DFT results

With DFT (PBEsol), we obtain for AlLaO₆ScY (R3, rhombohedral) (ε = -1.5% along [112̄0], all other strain components zero) (remark: doubtful) a m_e* of 3.14 mₑ.